DFT results

r2SCAN meta-GGA gives Sr incorporated on the Sc sublattice (Sr(Sc)) in Al7ScN8 (space group Cm, #8) (an ordered alloy) (remark: this charge state isn't settled) a d_min(Sr–N), q = +2 of 2.29 Å and a displacement of Sr from the lattice site in charge state +2 of 0.07 Å.